{"compound": "oxygen vacancy near the a-SiO2/a-InGaZnO4 interface (model 2)", "system": "6.4 Å into the amorphous InGaZnO4 from interface 2, total charge +1, reaction: H in the O vacancy → the vacancy + H on a nearby anion", "method": "r2SCAN + transition-state theory with a kT/h prefactor", "remark": "one path at one site in one model; not checked against measurements", "lg(k_f/s⁻¹), ZPE-corrected, at 125 °C": -9.8, "lg(k_f/s⁻¹), ZPE-corrected, at 400 °C": -0.3, "log10(k_reverse [s⁻¹]) at 125 °C, incl. ZPE": -1.5, "log10(k_reverse [s⁻¹]) at 400 °C, incl. ZPE": 4.6}
{"compound": "amorphous Ga-Zn oxide (Ga:Zn = 1:2)", "system": "Zn atom (bonded to 4 O; 3.44 Å from the defect) at interstitial H (charge -1; as H on metal; nearest metals Ga at 1.5 Å, Zn at 2.2 Å, Zn at 2.3 Å, Zn at 2.9 Å and Zn at 3.4 Å)", "method": "LAK on r2SCAN geometries", "remark": "such values missed their lab check; a learned potential made the glass; usually not the lowest form at this charge", "C_Q(⁶⁷Zn) [MHz]": 40.7}
{"compound": "rutile TiO2", "system": "stress-free, space group P42/mnm, the ideal rutile cell's axes a ≤ b", "method": "LDA", "remark": "the same calculation in PBEsol on the r2SCAN+rVV10 structure missed its lab check", "optical dielectric constant along the a axis": 7.44, "ion-clamped dielectric constant along b": 7.44, "c-axis electronic dielectric constant": 8.87}
{"compound": "reaction of adsorbed MoO2Br2 with adsorbed BH2 to form adsorbed MoO2Br and BH2Br on Mo(110)", "method": "r2SCAN+rVV10//rev-vdW-DF2", "remark": "this method puts whole depositions too far uphill", "ΔE of reaction with adsorbates at infinite separation [eV]": 0.93}
{"compound": "the reaction Ru(dmbd)(CO)2* → Ru(CO)2* + dmbd* on Ru(10-15)", "system": "dmbd: 2,3-dimethylbutadiene", "method": "optB88-vdW//rev-vdW-DF2", "remark": "the same calculation in rev-vdW-DF2 missed its lab check; a bond is so stretched that an adsorbate may be little more than its pieces", "activation energy (E_a) relative to the adsorbed reactant state [eV]": 0.46}
{"compound": "polar orthorhombic (Pca21) HfO2 with Gd on 6.25% of the cation sites, Ti on 3.12% of the cation sites and compensating vacancies on 1.56% of the O sites", "system": "stress-free, one quasi-random Hf29Gd2TiO63 cell", "method": "HSE", "remark": "not checked against measurements", "lattice parameter a [Å]": 5.253, "lattice constant b [Å]": 5.063, "c [Å]": 5.091}
{"compound": "clean tungsten (110) surface", "system": "ordered monolayer of the thiol C12H23F3S (R-SH → RS* + ½ H2, R = 12,12,12-trifluorododecyl), grafting density 4.72 molecules/nm², 1 per simulation cell", "method": "r2SCAN+rVV10 on rev-vdW-DF2 geometries", "remark": "not checked against measurements", "energy of reaction per attached molecule starting from the unfunctionalised substrate and the gas (negative if downhill) [eV]": -3.61, "bare-surface work function Φ_0 [eV]": 5.02}
{"compound": "LiIrB", "space_group": "No. 70", "system": "relaxed using the r2SCAN functional, a the shortest axis and c the longest", "method": "HSE06 + Boltzmann transport with a constant mean free path", "remark": "the same calculation in r2SCAN missed its lab check", "ordinary Hall effect (OHE) coefficient in a weak a-axis magnetic field at 295 K (negative for electrons) [×10⁻¹⁰ m³/C]": 17.5, "low-field Hall coefficient R_0 for H ∥ b at T = 295 K [×10⁻¹⁰ m³/C]": 19.1, "295 K low-field ordinary Hall coefficient (B along c, electrons negative, holes positive) [×10⁻¹⁰ m³/C]": -30.7, "ordinary R_H at 295 K (low-field limit, directional average, negative if electron-like) [×10⁻¹⁰ m³/C]": 1.97}
{"compound": "amorphous Ta2O5 with 4.7 OH/nm²", "system": "reaction C4H10O3P* + H2 → BuPO3H2 + H* at a full inhibitor layer of butylphosphonic acid (bound by BuPO3H2 + OH* → PC4H10O3* + H2O; 4.7 per nm²), 1.27 nm² slab cell, gas phase at 10 Pa", "method": "transition-state theory on optB88-vdW//r2SCAN+rVV10", "remark": "r2SCAN+rVV10 missed its lab check on layers' densities and losses; one patch of a glass that a learned potential made; the reference surface relaxed to a lower form; the slab has a lower form", "k_B T² d ln k/dT for the reaction from the adsorbed state at 250 °C [eV]": 0.90, "log k (base 10, k in s⁻¹) for the surface reaction from the adsorbed state at 250 °C": 2.7, "Arrhenius-form activation energy for release of the gaseous product from the surface at 250 °C [eV]": 2.09, "log10 k_des (k_des in s⁻¹) for the gaseous product at 250 °C": 1.2, "log10 of the fraction of impinging molecules that react at 250 °C": -21.7}
{"compound": "Cu", "space_group": "No. 225", "system": "S interstitial migration", "method": "r²SCAN", "remark": "not checked against measurements; the small cell strains the saddle, raising its energy", "migration barrier for 3D diffusion without ZPE correction [eV]": 0.63, "zero-point-corrected energy barrier to three-dimensional migration [eV]": 0.61}
{"compound": "ligand exchange [Ti(OH)4(H2O)2] + C6H13NO4 → [Ti(C6H11NO4)(OH)2] + 4 H2O in water", "system": "ligand, in any protonation state: bicinate", "method": "r2SCAN-D4/SMD//B3LYP-D4 with no outer waters", "remark": "not checked against measurements, and ωB97M-V/SMD's mean absolute error on binding constants is 8.1 log units", "decadic logarithm of K_eq at 25 °C": 12.4}
{"compound": "pair of neutral Y and Tc atoms in vacuum", "system": "lowest electronic state found, head-on collision, vs. center-of-mass energy", "method": "scalar-relativistic Hartree-Fock", "remark": "not checked against measurements", "minimum approach distance at an energy of 3000 eV [Å]": 0.4705}
{"compound": "gas-phase dissociative electron attachment e⁻ + Ta(CH2Ph)Cl4 → TaCl4 + CH2Ph⁻", "method": "ωB97M-V//ωB97X-D3(BJ)", "remark": "not checked against measurements", "thermochemical threshold E_th(0 K) [eV]": 1.11}
{"compound": "amorphous ternary oxide containing indium and gallium in a mole ratio of 3 to 1", "system": "mean spectrum of 8 random O atoms, pristine, quenched model 4, 1 eV broadening, energies calibrated against the measured ZnO peak", "method": "r2SCAN with half a core hole", "remark": "such values missed their lab check; a learned potential made the glass", "O K-edge onset energy (σ = 0.25 Mb) [eV]": 531.69, "absorption-weighted mean photon energy ⟨E⟩ at the O K edge from 528 to 548 eV [eV]": 538.71, "E_peak (O K-edge XAS, peak 1 of 2) [eV]": 534.0, "O K-edge XAS peak position (peak 2 of 2) [eV]": 538.1}
{"compound": "amorphous In-Ga-Zn-O (In:Ga:Zn = 1:3:6)", "system": "O atom (neighbours Ga at 1.88 Å (which has 4 O), Ga at 1.91 Å (4 O), Zn at 1.97 Å (3 O); 5.93 Å from the defect) at an O vacancy holding one H (charge 0; as H on metal; the missing O was bonded to 2 Ga and 2 Zn; nearest metals Zn at 1.8 Å, Zn at 2.2 Å, Ga at 2.7 Å, Ga at 3.1 Å and Ga at 3.4 Å)", "method": "LAK on r2SCAN geometries", "remark": "a learned potential made the glass; this form is never the stable one in HSE06", "s-orbital spin population in the atom's PAW sphere [electrons]": 0.010, "α minus β p-electron population in the atom's PAW sphere [electrons]": 0.058}
{"compound": "amorphous HfO2 with 6.7 OH groups/nm²", "system": "N atom (bonded to 2 C and Hf) of intact adsorbed HfCp(NMe2)3, surface coverage 0.84 nm⁻²", "method": "r2SCAN ΔSCF on r2SCAN+rVV10 geometries", "remark": "not checked against measurements; one small patch, and a learned potential made the glass; at best metastable, as a reacted form is lower; a bond of the surface opens", "ΔBE(N 1s) vs. N bonded to 2 C and 1 Hf in HfCp(NMe2)3(g) [eV]": -0.75, "initial-state shift ΔE_init(N 1s) relative to N bonded to 2 C and Hf in a free CpHf(NMe2)3 molecule [eV]": 0.03, "screening part of the nitrogen 1s core-level shift measured from N with 2 C and one Hf as bonded neighbours in CpHf(NMe2)3 vapour [eV]": -0.78}